Compound & Case & Theory & Remark & Result \\
\hline
ferroelectric orthorhombic HfO2 & nearest-neighbor C_O–H_i pair, charge 0, spin 1/2, on the O site with 3 Hf at a mean 2.10 Å, about C1 symmetry, nucleus: O with 3 Hf at 2.04 to 2.19 Å, 2.62 Å from the atom with the most spin & r²SCAN on HSE06 geometries & this charge is never the stable one; the electron may be partly the host's own; in a test radical the isotropic part was over 25% off the all-electron value & isotropic hyperfine parameter a for ¹⁷O -24.0 MHz; uniaxial hyperfine constant b of the oxygen-17 nucleus (A∥ = a + 2b) -9.77 MHz \\
α-Al2O3 & nearest-neighbor Mg_Al–Si_Al pair, charge -1, spin 1/2, about C1 symmetry, nucleus: O with 3 Al at 1.80 to 1.92 Å, 2.34 Å from the atom with the most spin & DD-PBE0 on HSE06 geometries & this charge is never the stable one & isotropic hyperfine parameter a for ¹⁷O -103 MHz; uniaxial hyperfine constant b of the oxygen-17 nucleus (A∥ = a + 2b) -12.3 MHz; ¹⁷O quadrupolar coupling constant C_Q 2.46 MHz; site spin magnetisation (Voronoi-cell integration) 0.089 electrons \\
monoclinic ZrO2 & Nb_Zr defect, charge -1, spin 1, about C1 symmetry, nucleus: O with 3 Zr at 2.13 to 2.24 Å and 1 Nb at 2.21 Å, 2.21 Å from the atom with the most spin & r²SCAN on HSE06 geometries & in a test radical the isotropic part was over 25% off the all-electron value & isotropic hyperfine parameter a for ¹⁷O -2.01 MHz; uniaxial hyperfine constant b of the oxygen-17 nucleus (A∥ = a + 2b) -2.24 MHz \\